Simulation summary

[transition-state theory on r2SCAN+rVV10 (no better than guessing on published processes)] clean W(110) vs. a-Si3N4 bearing 4.3 NH2/nm² and 4.3 NH/nm², initial uptake of bis(ethylbenzene)molybdenum after the inhibitor acetylacetone (enol) (100 Pa; a full layer wherever it stays), p_precursor = 10 Pa (remark: this method missed its lab check on sticking probabilities; first steps on ideal surfaces, not a film's selectivity; one patch of a glass that a learned potential made; the slab has a lower form; this approach missed its lab check on selectivity; uptake on Si3N4 is rough; uptake on W(110) may be too high): log10 of the W(110)/Si3N4 uptake rate ratio at 150 °C = 2.3, log10 of the W(110)/Si3N4 uptake rate ratio at 250 °C = 1.9, log10 of the W(110)/Si3N4 uptake rate ratio at 350 °C = 1.6